{"compound": "Co2B", "space_group": "I4/mcm", "system": "+2% biaxial strain in the (001) plane", "method": "DFT-LDA", "remark": "doubtful", "magnetic moment [μ_B/atom]": 0.45, "experiment": "unstrained Co2B (Al2Cu type, I4/mcm): saturation moment per atom = 0.507 μB (bulk magnetic measurements)"}